First-principles data

## Cu (Fm-3m), solute Au on the (111) surface, unreconstructed, with the A step (close-packed, with a square microfacet), on the vicinal (557) surface with terraces 12.4 Å wide, one Au per 7.6 Å of step, with Au in place of a top-layer Cu atom in the terrace's middle
DFT (PBEsol) results
remark: converged only to about 0.04 eV
work-function shift Δφ with respect to the clean surface: 0.05 eV

## Ir (#225), solute element W at the (111)-oriented free surface, W dopant occupying a step-edge Ir lattice site, one dopant per 8.1 Å step length, non-reconstructed (332) vicinal slab, 12.5 Å terraces, close-packed B-step with a triangular microfacet
DFT (PBEsol) results
remark: converged only to about 0.04 eV
work-function shift Δφ with respect to the clean surface: 0.03 eV